formula, space group, case, functional, result, experiment
MgHg2Se3, Imm2, -, DFT (r2SCAN), mass density 6.46 g/cc; decomposition energy ΔEd (compound minus competing phases) 17 meV/atom; cohesive energy per atom 2.35 eV atom⁻¹, -
Sc6TeSe5, P-6m2, -, DFT (r2SCAN), mass density 5.18 g/cc; decomposition energy ΔEd (compound minus competing phases) 27 meV/atom; cohesive energy per atom 4.99 eV atom⁻¹; density of states at the Fermi level 0.54 per eV per atom, -
InRu4Hf3, Im-3m, -, DFT (r2SCAN), mass density 13.19 g/cc; decomposition energy ΔEd (compound minus competing phases) 7 meV/atom; cohesive energy per atom 6.54 eV atom⁻¹; density of states at the Fermi level 0.34 per eV per atom, -
Hf12HgCa7O32, Cm, -, DFT (r2SCAN), mass density 7.10 g/cc; decomposition energy ΔEd (compound minus competing phases) 75 meV/atom; cohesive energy per atom 7.00 eV atom⁻¹, -
In32Sc15LaO72, P3, -, DFT (r2SCAN), mass density 6.24 g/cc; decomposition energy ΔEd (compound minus competing phases) 50 meV/atom; cohesive energy per atom 5.35 eV atom⁻¹, -
Ni3Pr, R-3m, -, DFT (r2SCAN), mass density 8.82 g/cc; decomposition energy ΔEd (compound minus competing phases) 5 meV/atom; density of states at the Fermi level 0.73 per eV per atom, -
Al4InSb5, I-4, -, DFT (r2SCAN), mass density 4.53 g/cc; decomposition energy ΔEd (compound minus competing phases) 1 meV/atom; cohesive energy per atom 3.21 eV atom⁻¹, -
Mg2HgS3, Cmc21, -, DFT (r2SCAN), mass density 4.03 g/cc; decomposition energy ΔEd (compound minus competing phases) 31 meV/atom; cohesive energy per atom 3.29 eV atom⁻¹, -
La32ON31, Pm-3m, without spin polarization, DFT (r2SCAN), mass density 6.83 g/cc; cohesive energy per atom 5.91 eV atom⁻¹; density of states at the Fermi level 0.08 per eV per atom, -
RhNb2Hf2, I4/mmm, -, DFT (r2SCAN), mass density 11.76 g/cc; decomposition energy ΔEd (compound minus competing phases) -22 meV/atom; cohesive energy per atom 6.63 eV atom⁻¹; density of states at the Fermi level 0.95 per eV per atom, -
Ta2Se, P-3m1, -, vdW-DF-cx, mass density 12.54 g/cc; decomposition energy ΔEd (compound minus competing phases) 302 meV/atom; density of states at the Fermi level 0.50 per eV per atom, -
WTeO6, P21/c, -, r2SCAN+rVV10, mass density 7.01 g/cc; decomposition energy ΔEd (compound minus competing phases) 26 meV/atom; cohesive energy per atom 5.15 eV atom⁻¹, -
Mo6InSe4S4, P1, -, r2SCAN+rVV10, mass density 6.37 g/cc; decomposition energy ΔEd (compound minus competing phases) 17 meV/atom; cohesive energy per atom 4.81 eV atom⁻¹; density of states at the Fermi level 0.45 per eV per atom, -
Zn4Pt2La, P42/mnm, -, DFT (r2SCAN), mass density 10.67 g/cc; decomposition energy ΔEd (compound minus competing phases) -42 meV/atom; cohesive energy per atom 3.77 eV atom⁻¹; density of states at the Fermi level 0.40 per eV per atom, -
ordered inverse spinel dizinc stannate, P4322, -, DFT (r2SCAN), mass density 6.41 g/cc; decomposition energy ΔEd (compound minus competing phases) 6 meV/atom; cohesive energy per atom 4.21 eV atom⁻¹, "Zn2SnO4 (spinel, Fd-3m): density 6.393 g/cm³ (X-ray density)"
MoHf2Si2, P4/mbm, -, DFT (r2SCAN), mass density 10.19 g/cc; decomposition energy ΔEd (compound minus competing phases) -25 meV/atom; cohesive energy per atom 6.35 eV atom⁻¹; density of states at the Fermi level 0.27 per eV per atom, -
C15 Cr2Ti, -, -, DFT (r2SCAN), mass density 6.35 g/cc; decomposition energy ΔEd (compound minus competing phases) 82 meV/atom; cohesive energy per atom 3.80 eV atom⁻¹; density of states at the Fermi level 0.46 per eV per atom, -
InTe2, C2/m, -, r2SCAN+rVV10, mass density 6.29 g/cc; decomposition energy ΔEd (compound minus competing phases) 81 meV/atom; cohesive energy per atom 2.83 eV atom⁻¹, -
Al5Ru6Mn, Cmmm, -, DFT (r2SCAN), mass density 8.33 g/cc; decomposition energy ΔEd (compound minus competing phases) 3 meV/atom; cohesive energy per atom 5.55 eV atom⁻¹; density of states at the Fermi level 0.67 per eV per atom, -
RhCa5, Pnma, -, DFT (r2SCAN), mass density 2.44 g/cc; decomposition energy ΔEd (compound minus competing phases) -12 meV/atom; cohesive energy per atom 2.86 eV atom⁻¹; density of states at the Fermi level 0.65 per eV per atom, -
Zr4C3N, R-3m, -, DFT (PBEsol), mass density 6.88 g/cc; decomposition energy ΔEd (compound minus competing phases) 10 meV/atom; density of states at the Fermi level 0.16 per eV per atom, -
Pt2MnSe6, C2/m, -, r2SCAN+rVV10, mass density 7.56 g/cc; decomposition energy ΔEd (compound minus competing phases) 22 meV/atom; cohesive energy per atom 4.02 eV atom⁻¹; density of states at the Fermi level 0.05 per eV per atom, -
InLa3O6, Cmc21, -, DFT (r2SCAN), mass density 6.33 g/cc; decomposition energy ΔEd (compound minus competing phases) 29 meV/atom; cohesive energy per atom 6.33 eV atom⁻¹, -
Sn2TiO6, P-421m, -, r2SCAN+rVV10, mass density 6.14 g/cc; decomposition energy ΔEd (compound minus competing phases) 29 meV/atom; cohesive energy per atom 5.62 eV atom⁻¹, -